Relaxed structures from a DFT study of an O vacancy near the interface of HfO2/SiO2 on Si(001) (model 2)

They can include metastable forms and reference structures, such as a clean host or a free molecule. Learned potentials proposed many of the starting structures, and made any amorphous part.

A periodic cell (H4Hf33O129Si122, charge +1, net moment 1 μB), relaxed in r2SCAN:
288
Lattice="10.8885 0 0 0 10.8885 0 -0.2638 -0.329 39.0348" pbc="T T T"
O 7.904 7.944 0.171
O 2.675 8.031 0.231
O 2.633 2.53 0.343
Si 7.303 1.599 0.642
Si 6.786 6.84 0.649
Si 1.59 6.856 0.594
Si 8.973 9.132 0.557
Si 8.931 3.407 0.711
Si 3.785 9.148 0.72
Si 1.554 1.378 0.767
Si 3.699 3.683 0.789
Si 10.729 7.991 1.736
Si 5.42 2.502 1.849
Si 10.733 2.501 1.949
Si 7.982 5.207 1.893
Si 8.05 10.726 2.034
Si 2.574 5.281 2.06
Si 5.32 7.996 2.053
Si 2.647 10.684 2.056
Si 9.416 6.605 3.194
Si 4.064 1.177 3.313
Si 1.167 3.91 3.337
Si 6.657 3.891 3.316
Si 1.179 9.304 3.263
Si 9.482 1.117 3.38
Si 3.984 6.599 3.39
Si 6.654 9.397 3.382
Si 2.63 2.549 4.628
Si 8.075 7.977 4.619
Si 8.065 2.527 4.651
Si 5.331 5.228 4.719
Si 10.726 5.287 4.671
Si 2.572 7.979 4.655
Si 10.808 10.652 4.721
Si 5.322 10.726 4.757
Si 1.296 1.168 6.013
Si 9.396 3.901 6.031
Si 1.234 6.621 6.027
Si 6.715 6.62 6.012
Si 3.931 9.336 6.043
Si 9.415 9.313 6.048
Si 6.717 1.197 6.057
Si 3.957 3.888 6.06
Si 10.803 2.535 7.355
Si 5.356 2.552 7.411
Si 2.6 5.273 7.395
Si 8.053 5.267 7.394
Si 5.329 7.971 7.368
Si 10.786 7.971 7.407
Si 2.612 10.708 7.415
Si 8.062 10.704 7.397
Si 3.998 1.175 8.743
Si 9.439 1.189 8.735
Si 1.252 3.9 8.742
Si 6.694 9.325 8.735
Si 6.71 3.926 8.782
Si 3.971 6.63 8.763
Si 9.422 6.613 8.752
Si 1.248 9.343 8.772
Si 2.648 2.555 10.076
Si 8.124 2.581 10.118
Si 10.769 5.249 10.105
Si 5.336 5.282 10.133
Si 2.625 8.003 10.145
Si 8.066 7.976 10.103
Si 5.35 10.694 10.086
Si 10.747 10.689 10.108
Si 1.256 1.187 11.37
Si 6.752 1.166 11.385
Si 4 3.892 11.48
Si 1.217 6.616 11.454
Si 6.723 6.634 11.489
Si 9.39 9.33 11.504
Si 4.011 9.376 11.502
Si 9.463 3.939 11.558
Si 0.02 2.531 12.816
Si 5.436 2.495 12.758
Si 2.595 5.272 12.788
Si 8.033 10.739 12.835
Si 2.583 10.775 12.764
Si 8.04 5.293 12.922
Si 10.737 7.945 12.858
Si 5.427 8.042 12.855
Si 9.492 1.183 14.109
Si 3.964 1.256 14.097
Si 4.013 6.634 14.07
Si 1.259 9.361 14.097
Si 6.72 3.811 14.238
Si 1.367 3.866 14.252
Si 6.667 9.482 14.322
Si 9.336 6.694 14.355
Si 4.961 4.916 15.31
Si 2.827 8.175 15.347
Si 3.4 3.133 15.423
Si 10.523 4.942 15.392
Si 10.654 10.547 15.439
Si 8.376 2.656 15.531
Si 4.884 10.547 15.541
Si 8.288 8.47 15.698
O 9.416 3.857 15.907
O 3.876 9.304 15.917
O 9.532 9.484 16.028
H 0.415 0.299 16.617
O 2.135 7.426 16.618
H 5.258 5.27 16.729
O 0.364 5.379 16.767
O 8.071 1.885 16.944
O 5.096 0.4 16.997
O 3.851 2.734 16.989
O 7.594 8.329 17.208
Si 1.181 6.509 17.511
Si 4.69 1.697 17.896
O 0.067 7.487 18.17
Si 7.647 1.47 18.447
O 6.119 2.059 18.625
O 2.086 5.659 18.566
Si 7.6 9.11 18.627
O 7.644 10.719 18.552
O 3.609 1.505 19.127
O 3.927 7.411 19.073
O 4.102 9.944 19.375
O 8.866 8.54 19.513
O 6.328 8.584 19.52
O 8.697 2.062 19.552
Si 10.396 7.95 19.591
Si 3.074 6.186 19.707
Si 4.752 8.554 19.854
Si 3.668 0.347 20.214
O 4.162 5.143 20.251
O 0.591 8.848 20.324
O 10.071 6.613 20.514
O 10.563 3.79 20.637
O 6.78 5.837 20.695
Si 9.713 2.391 20.8
O 2.06 6.605 20.938
O 2.293 -0.072 21.017
O -0.099 1.14 20.979
Si 5.437 5.135 21.246
O 4.694 0.697 21.396
O 4.267 8.394 21.419
Hf 8.287 6.786 21.538
O 5.627 3.586 21.646
Hf 2.004 8.549 21.717
Hf 0.275 5.301 21.823
O 7.112 10.546 21.808
Si 1.058 0.584 21.95
O 8.87 2.422 22.198
O 9.157 8.706 22.306
Si 5.744 0.26 22.498
O 6.848 7.982 22.559
O 9.17 5.511 22.669
Si 7.727 9.361 22.733
O 0.733 10.062 22.739
O 5.105 5.778 22.765
O 1.638 1.669 22.963
O 0.618 7.379 22.985
O 0.005 3.895 23.215
O 2.078 5.069 23.196
O 6.073 1.541 23.452
O 2.944 8.248 23.529
Hf 5.436 3.598 23.572
Hf 4.953 7.795 23.564
O 5.377 10.011 23.623
Hf 9.127 3.355 23.909
Hf 10.457 8.869 24.022
Hf 1.625 3.239 24.2
O 7.231 4.059 24.217
O 8.023 9.94 24.231
O 3.697 2.964 24.349
Hf 2.029 6.612 24.491
O 9.027 7.672 24.943
Hf 6.678 0.473 25.244
O 3.903 6.639 25.164
O 6.215 7.659 25.208
O 8.296 1.927 25.294
O -0.102 2.447 25.273
O 0.046 10.285 25.459
O 0.798 5.312 25.578
O 0.711 7.888 25.597
O 5.295 4.516 25.889
O 9.184 4.524 25.861
O 5.831 2.092 26.046
Hf 10.034 6.393 26.166
O 2.048 3.285 26.258
Hf 7.228 3.683 26.32
Hf 7.685 8.665 26.31
Hf 9.851 0.889 26.352
Hf 3.998 2.917 26.422
O 5.665 10.207 26.448
O 8.223 10.605 26.614
Hf 5.311 6.466 26.674
Hf 0.231 3.745 27.114
Hf 1.229 9.472 27.131
O 3.149 8.952 27.187
O 3.447 1.152 27.358
O 7.079 5.433 27.372
O 9.163 7.785 27.454
O 9.799 2.335 27.788
O 6.454 7.948 27.751
O 0.18 0.149 27.947
O 10.459 5.516 28.003
O 7.23 2.925 28.204
O 4.006 6.39 28.208
Hf 4.566 10.31 28.174
O 3.98 3.711 28.337
O 0.849 7.963 28.378
O 1.12 2.951 28.777
O 6.553 10.348 29.061
Hf 3.012 2.116 29.175
Hf 2.821 7.844 29.212
O 2.444 10.015 29.244
Hf 7.431 4.76 29.284
Hf 10.03 7.18 29.302
O 4.7 1.052 29.527
Hf 10.62 1.496 29.591
O 4.6 8.713 29.601
Hf 6.7 1.494 29.67
Hf 6.577 8.316 29.764
Hf 4.37 5.06 29.927
O 6.141 6.254 29.929
O 8.671 0.963 30.032
O 8.739 8.519 30.142
O 8.95 3.963 30.183
O 5.991 3.626 30.262
O 2.815 6.138 30.453
O 1.81 1.272 30.556
O 10.679 10.519 30.72
O 3.382 3.297 30.933
O -0.178 6.156 30.887
O 1.644 8.203 30.984
Hf 1.758 10.174 31.18
Hf 8.785 10.265 31.295
O -0.092 2.529 31.45
O 6.589 1.547 31.632
O 6.869 9.406 31.614
Hf 10.089 4.424 31.695
O 4.912 5.095 32.058
Hf 1.822 2.557 32.215
Hf 5.324 2.946 32.197
Hf 1.631 6.523 32.192
O 3.407 10.008 32.247
O 1.196 4.487 32.456
O 5.35 7.716 32.625
O 3.888 1.622 32.85
O 1.23 0.559 32.974
Si 6.226 9 33.065
O 8.89 4.893 33.156
Si 4.76 6.295 33.161
O 9.015 10.382 33.251
Si 4.017 0.048 33.393
O 3.188 6.519 33.397
O 0.372 7.331 33.478
O 5.463 10.288 33.718
O 5.968 3.337 33.987
O 7.401 8.564 34.088
O 5.663 5.911 34.439
Si 1.614 0.736 34.537
O 1.626 2.447 34.48
Si 8.597 9.561 34.601
O 3.087 0.105 34.747
Si 9.126 4.84 34.758
O 10.208 3.629 34.977
Si -0.13 7.427 35.002
Si 6.179 4.505 35.074
O 9.874 8.765 35.188
O 9.784 6.178 35.353
O 7.737 4.566 35.509
Si 0.8 3.43 35.58
O 0.613 0.292 35.699
O 1.599 4.788 35.771
O 7.969 10.434 35.814
O 1.154 7.365 36.008
O 5.295 4.289 36.393
Si 1.839 6.086 36.743
O 0.729 2.568 36.931
O 3.449 6.191 36.931
Si 0.181 1.046 37.09
O 9.477 1.085 37.225
Si 8.312 -0.041 37.339
Si 4.592 5.188 37.533
O 7.05 0.629 38.118
O 1.065 5.833 38.153
O 8.942 9.593 38.165
O 5.717 6.022 38.339
O 0.842 0.353 38.373
H 9.036 3.479 38.362
O 3.868 4.099 38.453
H 4.139 9.417 38.542

A periodic cell (H4Hf33O129Si122, charge +2), relaxed in r2SCAN:
288
Lattice="10.8885 0 0 0 10.8885 0 -0.2638 -0.329 39.0348" pbc="T T T"
O 7.867 7.912 0.126
O 2.652 7.984 0.164
O 2.582 2.516 0.275
Si 8.937 9.097 0.524
Si 7.242 1.556 0.612
Si 1.564 6.816 0.553
Si 6.749 6.809 0.613
Si 1.501 1.367 0.711
Si 8.878 3.372 0.677
Si 3.749 9.113 0.674
Si 3.658 3.65 0.761
Si 10.702 7.959 1.697
Si 5.377 2.472 1.829
Si 10.693 2.482 1.917
Si 7.943 5.179 1.863
Si 2.545 5.254 2.034
Si 5.285 7.972 2.017
Si 2.604 10.662 1.993
Si 8.022 10.698 2.003
Si 9.386 6.579 3.163
Si 1.152 9.283 3.225
Si 4.019 1.144 3.281
Si 1.134 3.888 3.312
Si 6.623 3.867 3.293
Si 9.452 1.095 3.353
Si 3.957 6.577 3.364
Si 6.625 9.37 3.352
Si 2.604 2.53 4.605
Si 8.042 2.511 4.63
Si 10.703 5.273 4.65
Si 2.551 7.967 4.629
Si 8.054 7.959 4.595
Si 5.308 5.213 4.699
Si 10.788 10.635 4.693
Si 5.297 10.707 4.729
Si 1.275 1.151 5.995
Si 6.695 1.182 6.036
Si 3.937 3.873 6.041
Si 9.378 3.886 6.013
Si 1.217 6.611 6.008
Si 6.698 6.605 5.995
Si 3.914 9.321 6.025
Si 9.398 9.3 6.027
Si 10.792 2.528 7.341
Si 5.345 2.545 7.396
Si 2.59 5.267 7.38
Si 8.043 5.26 7.381
Si 5.32 7.964 7.355
Si 10.777 7.967 7.392
Si 2.602 10.701 7.4
Si 8.052 10.697 7.38
Si 3.991 1.17 8.733
Si 9.431 1.184 8.726
Si 1.246 3.894 8.731
Si 9.416 6.609 8.742
Si 6.69 9.32 8.725
Si 6.703 3.92 8.773
Si 3.966 6.624 8.755
Si 1.242 9.339 8.764
Si 2.651 2.558 10.071
Si 8.125 2.583 10.115
Si 5.341 5.285 10.13
Si 10.771 5.252 10.097
Si 2.628 8.005 10.14
Si 8.071 7.98 10.098
Si 5.353 10.697 10.078
Si 10.751 10.695 10.106
Si 1.263 1.196 11.376
Si 6.755 1.169 11.386
Si 4.008 3.895 11.48
Si 1.222 6.618 11.452
Si 6.734 6.639 11.49
Si 9.396 9.337 11.504
Si 4.019 9.38 11.499
Si 9.47 3.946 11.557
Si 2.601 -0.102 12.767
Si 5.451 2.505 12.765
Si 0.033 2.551 12.824
Si 2.609 5.282 12.79
Si 8.046 10.753 12.841
Si 8.059 5.306 12.931
Si 10.751 7.956 12.858
Si 5.445 8.056 12.857
Si 9.508 1.201 14.118
Si 3.983 1.269 14.111
Si 4.033 6.645 14.069
Si 1.279 9.37 14.097
Si 6.743 3.823 14.249
Si 1.388 3.886 14.27
Si 6.686 9.497 14.336
Si 9.361 6.71 14.369
Si 4.98 4.928 15.317
Si 2.859 8.194 15.346
Si 3.421 3.144 15.44
Si 10.562 4.976 15.426
Si 10.683 10.567 15.437
Si 8.413 2.687 15.55
Si 4.908 10.569 15.564
Si 8.318 8.495 15.712
O 9.453 3.889 15.929
O 3.898 9.325 15.931
O 9.564 9.507 16.041
H 0.452 0.322 16.611
O 2.191 7.438 16.632
H 5.275 5.289 16.736
O 0.392 5.42 16.816
O 5.117 0.413 17.034
O 8.131 1.936 16.984
O 3.867 2.743 17.014
O 7.643 8.375 17.241
Si 1.235 6.545 17.537
Si 4.727 1.724 17.919
O 0.154 7.549 18.22
Si 7.695 1.527 18.479
O 7.705 -0.112 18.595
O 6.16 2.096 18.645
O 2.15 5.724 18.618
Si 7.669 9.166 18.648
O 3.68 1.567 19.195
O 3.977 7.519 19.151
O 8.946 8.62 19.541
O 4.223 10.026 19.51
O 8.721 2.135 19.614
Si 10.47 8.03 19.623
O 6.422 8.623 19.573
Si 3.134 6.276 19.748
Si 4.858 8.617 19.943
Si 3.736 0.433 20.301
O 4.223 5.245 20.324
O 0.658 8.926 20.377
O 10.132 6.692 20.555
O 10.616 3.885 20.659
Si 9.749 2.492 20.841
O 6.844 5.947 20.762
O -0.076 1.231 21.047
O 2.116 6.692 20.984
O 2.338 0.006 21.067
Si 5.506 5.233 21.299
O 4.706 0.788 21.542
O 4.413 8.433 21.52
Hf 8.366 6.877 21.6
O 5.703 3.679 21.689
Hf 0.368 5.402 21.808
Hf 2.05 8.638 21.777
O 7.154 10.601 21.768
Si 1.105 0.68 21.99
O 8.93 2.587 22.261
O 9.278 8.743 22.327
Si 5.857 0.359 22.539
O 9.233 5.597 22.749
O 6.981 8.106 22.689
Si 7.886 9.496 22.72
O 5.206 5.859 22.84
O 0.79 10.175 22.818
O 1.706 1.777 22.977
O 0.696 7.507 23.011
O 0.107 4.017 23.212
O 2.189 5.166 23.221
O 6.245 1.642 23.476
Hf 5.517 3.643 23.605
Hf 5.069 7.843 23.625
O 3.072 8.351 23.591
O 5.585 10.15 23.755
Hf 9.227 3.565 23.936
Hf 10.507 9.033 24.127
O 8.352 10.243 24.092
Hf 1.718 3.349 24.191
O 7.276 4.164 24.336
O 3.79 2.947 24.361
Hf 2.09 6.727 24.498
Hf 6.849 0.476 25.224
O 3.989 6.663 25.196
O 9.056 7.963 25.213
O 8.366 2.04 25.333
O -0.045 2.604 25.263
O 6.321 7.652 25.367
O 0.881 5.437 25.597
O 0.759 7.991 25.55
O 0.269 10.49 25.59
O 5.327 4.41 26.006
O 9.284 4.739 25.954
O 5.899 1.988 26.127
O 2.13 3.372 26.249
Hf 10.169 6.625 26.311
Hf 9.937 1.051 26.357
Hf 4.011 2.732 26.422
Hf 7.301 3.644 26.363
O 5.906 10.124 26.518
Hf 7.643 8.699 26.626
O 8.374 10.644 26.611
Hf 5.341 6.372 26.689
O 3.128 0.865 27.145
Hf 0.344 3.985 27.088
Hf 1.542 10.013 27.226
O 3.287 8.854 27.292
O 7.112 5.321 27.544
O 9.759 2.639 27.702
O 9.136 7.798 27.758
O 6.289 7.869 27.964
O 0.191 0.479 28.073
O -0.074 5.79 28.072
O 3.975 6.14 28.172
Hf 4.74 10.066 28.18
O 7.228 2.766 28.274
O 0.925 8.4 28.279
O 3.902 3.37 28.352
O 1.155 3.066 28.779
Hf 2.805 7.628 29.017
Hf 2.796 1.717 29.111
O 4.738 0.962 29.213
O 6.626 10.139 29.23
O 2.499 10.389 29.236
Hf 7.329 4.486 29.358
Hf 10.408 1.972 29.53
Hf 10.283 7.684 29.499
Hf 6.683 1.294 29.679
O 4.417 8.589 29.695
Hf 4.213 4.736 29.88
O 6.056 5.97 29.993
O 8.75 0.846 30.072
O 9.096 3.997 30.058
Hf 6.349 8.014 30.053
O 5.93 3.366 30.313
O 2.73 5.928 30.345
O 8.406 8.126 30.293
O 1.354 1.218 30.523
O 10.474 9.537 30.639
O 1.666 8.085 30.719
O 3.266 2.964 30.884
O 10.642 6.262 30.867
Hf 1.534 10.099 31.078
Hf 8.605 10.053 31.239
O 10.614 2.624 31.539
O 6.499 1.291 31.627
Hf 10.071 4.567 31.727
O 6.694 9.378 31.684
O 4.717 4.805 32.027
Hf 1.663 6.52 32.102
Hf 1.652 2.491 32.173
Hf 5.209 2.664 32.224
O 3.085 9.751 32.23
O 1.186 4.498 32.371
O 5.505 7.429 32.378
O 3.788 1.319 32.813
O 1.01 0.466 32.881
Si 4.75 6.091 33.03
O 8.74 4.989 33.072
Si 6.128 8.794 33.09
O 8.894 10.25 33.164
O 3.238 6.559 33.269
Si 3.763 -0.244 33.379
O 0.377 7.231 33.42
O 5.143 9.889 33.76
O 5.88 3.154 33.975
O 7.322 8.441 34.106
O 5.645 5.746 34.311
O 1.523 2.353 34.384
Si 1.391 0.634 34.461
Si 8.528 9.472 34.568
O 2.808 -0.1 34.697
O 10.182 3.645 34.732
Si 9.042 4.828 34.668
Si -0.158 7.359 34.944
Si 6.124 4.359 35.03
O 9.848 8.703 35.083
O 9.711 6.141 35.295
O 7.693 4.434 35.426
Si 0.717 3.401 35.468
O 0.373 0.285 35.626
O 1.55 4.734 35.684
O 7.918 10.365 35.765
O 1.115 7.294 35.95
O 5.255 4.227 36.355
Si 1.808 6.017 36.697
O 0.561 2.57 36.82
O 3.42 6.12 36.845
Si 0.027 1.05 37.047
O 9.33 1.082 37.203
Si 8.214 -0.094 37.314
Si 4.563 5.145 37.502
O 6.942 0.555 38.086
O 1.044 5.774 38.104
O 8.889 9.553 38.114
O 0.756 0.379 38.296
H 8.984 3.46 38.331
O 5.691 5.99 38.282
O 3.835 4.067 38.421
H 4.108 9.374 38.493

A periodic cell (H4Hf33O129Si122, charge +2), relaxed in r2SCAN:
288
Lattice="10.8885 0 0 0 10.8885 0 -0.2638 -0.329 39.0348" pbc="T T T"
O 7.87 7.941 0.123
O 2.645 8.023 0.175
O 2.589 2.54 0.28
Si 8.938 9.124 0.534
Si 7.246 1.581 0.622
Si 6.756 6.831 0.604
Si 1.555 6.854 0.55
Si 1.506 1.389 0.705
Si 8.879 3.393 0.687
Si 3.659 3.685 0.747
Si 3.752 9.142 0.681
Si 10.693 7.979 1.707
Si 5.371 2.497 1.822
Si 10.692 2.492 1.917
Si 7.94 5.199 1.865
Si 2.532 5.275 2.022
Si 5.283 7.982 2.012
Si 2.598 10.683 1.996
Si 8.011 10.714 2.012
Si 9.38 6.592 3.167
Si 1.147 9.299 3.228
Si 4.013 1.165 3.277
Si 1.129 3.901 3.306
Si 6.616 3.882 3.291
Si 9.447 1.105 3.354
Si 3.948 6.588 3.356
Si 6.616 9.378 3.354
Si 2.591 2.538 4.603
Si 8.029 2.516 4.627
Si 10.691 5.275 4.648
Si 2.539 7.971 4.626
Si 8.04 7.963 4.596
Si 5.291 5.218 4.696
Si 10.775 10.64 4.696
Si 5.28 10.713 4.724
Si 1.262 1.154 5.993
Si 6.68 1.181 6.031
Si 3.922 3.874 6.039
Si 9.364 3.886 6.011
Si 1.203 6.611 6.003
Si 6.682 6.604 5.992
Si 3.899 9.324 6.022
Si 9.383 9.299 6.026
Si 10.77 2.521 7.338
Si 5.324 2.536 7.392
Si 2.567 5.26 7.376
Si 8.021 5.251 7.378
Si 5.299 7.958 7.351
Si 10.756 7.957 7.388
Si 2.581 10.695 7.397
Si 8.029 10.688 7.377
Si 3.97 1.159 8.73
Si 9.407 1.172 8.72
Si 1.224 3.883 8.728
Si 3.942 6.614 8.748
Si 9.394 6.596 8.738
Si 6.667 9.307 8.723
Si 6.68 3.906 8.769
Si 1.22 9.327 8.758
Si 2.622 2.539 10.068
Si 8.095 2.561 10.11
Si 10.741 5.232 10.093
Si 5.308 5.264 10.122
Si 2.6 7.987 10.134
Si 8.04 7.957 10.096
Si 5.325 10.678 10.075
Si 10.719 10.673 10.096
Si 6.727 1.145 11.384
Si 1.229 1.17 11.364
Si 1.195 6.595 11.444
Si 3.978 3.874 11.477
Si 6.698 6.61 11.484
Si 9.367 9.312 11.498
Si 3.99 9.357 11.494
Si 9.438 3.921 11.551
Si -0.005 2.515 12.814
Si 5.416 2.477 12.76
Si 2.572 5.255 12.787
Si 8.012 10.717 12.837
Si 2.561 10.756 12.756
Si 8.013 5.265 12.924
Si 10.718 7.924 12.85
Si 5.408 8.023 12.853
Si 3.942 1.236 14.095
Si 9.473 1.16 14.111
Si 3.996 6.613 14.07
Si 1.244 9.337 14.092
Si 1.347 3.847 14.256
Si 6.705 3.776 14.259
Si 9.317 6.67 14.347
Si 6.654 9.454 14.333
Si 4.941 4.893 15.313
Si 2.82 8.163 15.347
Si 3.381 3.109 15.431
Si 10.498 4.92 15.39
Si 10.647 10.528 15.433
Si 4.873 10.532 15.536
Si 8.372 2.617 15.564
Si 8.29 8.445 15.707
O 9.402 3.833 15.927
O 3.862 9.293 15.933
O 9.524 9.469 16.036
H 0.411 0.281 16.61
O 2.134 7.41 16.632
H 5.228 5.252 16.735
O 0.321 5.386 16.773
O 5.109 0.402 16.984
O 8.124 1.84 17
O 3.83 2.717 17.008
O 7.642 8.285 17.249
Si 1.148 6.514 17.498
Si 4.697 1.685 17.894
O 0.034 7.511 18.155
Si 7.644 1.425 18.483
O 6.13 2.05 18.63
O 2.009 5.651 18.597
O 7.59 10.669 18.611
Si 7.593 9.06 18.661
O 3.802 7.435 19.101
O 3.651 1.479 19.157
O 4.28 9.949 19.358
O 6.35 8.421 19.542
O 8.676 1.975 19.645
Si 10.394 7.943 19.59
O 8.863 8.548 19.611
Si 3.056 6.127 19.703
Si 4.763 8.506 19.846
Si 3.789 0.313 20.228
O 4.227 5.145 20.183
O 0.637 8.718 20.381
O 10.023 6.577 20.469
O 10.625 3.661 20.644
O 6.825 5.718 20.721
Si 9.765 2.249 20.837
O -0.059 0.978 20.913
O 2.068 6.399 21.027
O 2.395 10.703 20.97
Si 5.432 5.109 21.264
O 4.806 0.669 21.416
O 4.264 8.34 21.4
Hf 8.249 6.782 21.519
Hf 0.222 5.269 21.65
Hf 2.101 8.436 21.737
O 5.442 3.604 21.835
Si 1.142 0.47 21.861
O 7.2 10.473 21.951
O 9.106 2.368 22.316
Si 5.789 0.197 22.579
O 9.148 5.404 22.574
O 6.932 7.945 22.626
O 9.268 8.633 22.574
O 5.13 5.904 22.726
O 0.879 9.982 22.741
O 1.695 1.638 22.794
Si 7.825 9.314 22.902
O 0.72 7.222 23.097
O 0.324 4.239 23.352
O 2.991 8.123 23.524
O 6.137 1.404 23.595
Hf 5.025 7.866 23.636
O 5.245 9.89 23.554
Hf 5.109 3.952 23.728
O 2.881 4.767 23.74
Hf 9.211 3.609 23.872
Hf 1.82 3.049 24.176
O 7.105 4.046 24.181
Hf -0.147 8.846 24.164
O 7.924 9.882 24.417
O 3.871 2.511 24.509
Hf 2.161 6.506 24.574
O 0.022 2.485 25.183
Hf 6.843 0.633 25.311
O 8.386 1.972 25.264
O 4.021 6.785 25.257
O 6.343 7.725 25.32
O 9.394 7.953 25.503
O 0.336 10.451 25.47
O 1.142 8.105 25.639
O 9.235 4.383 25.785
O 5.184 4.468 25.978
O 0.885 5.6 25.959
O 2.138 3.356 26.206
Hf 9.942 0.93 26.279
Hf 7.293 3.81 26.255
O 5.995 2.048 26.5
Hf 4.039 2.76 26.516
Hf 7.673 8.748 26.531
O 5.896 10.18 26.48
Hf 5.362 6.54 26.746
O 8.394 10.644 26.727
Hf 10.588 7.013 26.849
Hf 0.215 3.833 26.93
O 7.207 5.698 27.111
Hf 1.691 9.998 27.165
O 3.025 0.817 27.285
O 3.385 8.857 27.396
O 9.808 2.386 27.684
O 0.176 0.189 27.988
O 10.124 5.337 28.02
O 6.242 8.13 27.965
O 9.026 7.838 28.104
O 0.802 8.058 28.235
Hf 4.91 10.118 28.21
O 7.416 3.444 28.26
O 4.074 6.335 28.297
O 3.866 3.602 28.424
O 1.148 2.935 28.669
Hf 8.203 5.284 28.955
O 4.805 1.104 29.096
Hf 2.926 1.991 29.24
Hf 2.818 7.81 29.194
O 2.255 9.949 29.341
O 6.663 10.291 29.341
Hf 10.549 1.596 29.429
Hf 6.754 1.841 29.466
O 8.655 1.11 29.825
O 6.434 6.132 29.82
Hf 10.122 8.168 29.848
O 4.472 8.727 29.844
Hf 4.571 4.984 29.898
Hf 6.401 8.227 30.106
O 5.725 3.333 30.303
O 8.504 3.998 30.404
O 1.526 1.186 30.521
O 2.999 6.19 30.543
O 9.798 6.301 30.483
O 8.341 8.602 30.653
O 10.359 10.144 30.665
O 1.212 8.035 30.84
O 3.218 3.016 31.066
Hf 1.456 10.121 31.208
O 10.605 2.723 31.288
Hf 8.176 10.607 31.312
O 6.779 1.402 31.493
Hf 9.834 4.651 31.639
O 6.416 9.624 31.813
O 4.903 4.864 32.016
Hf 1.511 2.618 32.118
Hf 5.302 2.611 32.205
O 1.057 4.667 32.218
Hf 1.826 6.533 32.258
O 5.606 7.423 32.372
O 2.922 9.575 32.434
O 4.136 1.045 32.715
O 1.043 0.63 32.9
Si 4.899 6.092 33.067
O 8.745 5.052 33.176
Si 6.111 8.795 33.165
O 8.754 10.523 33.205
O 3.373 6.489 33.42
O 0.358 7.183 33.41
Si 3.782 10.517 33.444
O 5.924 3.166 33.977
O 5.007 9.615 34.002
O 7.401 8.492 34.068
O 5.805 5.772 34.34
O 1.573 2.501 34.373
Si 1.452 0.787 34.471
Si 8.538 9.59 34.531
O 2.852 0.055 34.724
O 10.217 3.724 34.804
Si 9.065 4.89 34.752
Si -0.17 7.424 34.928
O 9.904 8.822 34.951
Si 6.186 4.351 35.052
O 9.689 6.24 35.37
Si 0.762 3.494 35.503
O 7.739 4.411 35.518
O 0.404 0.412 35.603
O 1.586 4.835 35.684
O 7.931 10.381 35.802
O 1.122 7.385 35.925
O 5.239 4.257 36.334
Si 1.823 6.12 36.693
O 0.62 2.645 36.849
O 3.435 6.198 36.864
Si 0.056 1.126 37.044
O 9.358 1.13 37.206
Si 8.247 -0.054 37.331
Si 4.566 5.182 37.486
O 6.968 0.588 38.098
O 1.035 5.854 38.084
O 8.924 9.598 38.142
O 0.776 0.418 38.281
H 8.983 3.48 38.341
O 5.71 6.001 38.273
O 3.824 4.11 38.408
H 4.111 9.406 38.502
